1. Cu2GaSc3 in P-3m1: r²SCAN density 5.22 g/cm³, energy above competing phases 7 meV/atom, cohesive energy 4.20 eV/atom, states at Fermi level 0.68 per eV per atom
2. 3R-copper indium oxide: r²SCAN+U density 6.37 g/cm³, energy above competing phases 10 meV/atom
3. O4PbZr in P2/c: r²SCAN density 7.64 g/cm³, energy above competing phases 35 meV/atom, cohesive energy 5.63 eV/atom
4. pyrite-type rhodium dioxide: r²SCAN density 7.89 g/cm³, energy above competing phases 56 meV/atom, cohesive energy 4.59 eV/atom, states at Fermi level 0.33 per eV per atom; vs lab value: RhO2 (tetragonal, P42/mnm): density 7.2 g/cm³ (298 K)